{"formula": "BeGeS₃", "sg": "R3m", "case": "-1.6% biaxial strain parallel to (0001)", "xc": "DFT (LDA)", "elastic strain energy [meV atom⁻¹]": 7.481, "average in-plane stress (tensile positive) [GPa]": -4.420}
{"formula": "SnTiSrBaO₆", "sg": "F4̄3m", "case": "-4.5% equibiaxial strain in (001), other strain components zero", "xc": "DFT (LDA)", "elastic strain energy [meV atom⁻¹]": 82.57, "average in-plane stress (tensile positive) [GPa]": -26.56}
{"formula": "Ga₂TeSe", "sg": "P3m1", "case": "+2.4% biaxial strain parallel to (0001)", "xc": "PBE+D3(BJ)", "elastic strain energy [meV atom⁻¹]": 7.913, "average in-plane stress (tensile positive) [GPa]": 1.991}
{"formula": "SnGe3Te4", "sg": "C2/m", "case": "-1.2% uniaxial strain along [100]", "xc": "DFT (LDA)", "elastic strain energy [meV atom⁻¹]": 0.847, "longitudinal stress in uniaxial tension (+) or compression (−) [GPa]": -0.778}